Simulation summary

crystal, symmetry, theory, result, lab value
Co2CrGa Heusler alloy, -, PBE, magnetization M 0.76 μ_B/atom, saturation moment per atom 0.752 μB (L2_1 Heusler)
Ti6BAs2, "P-62m, hexagonal", r2SCAN, volumetric mass density 5.59 g/cm3; ΔE vs. competing phases -48 meV atom⁻¹; cohesive energy 5.33 eV per atom; density of states at the Fermi energy 0.35 per eV per atom, -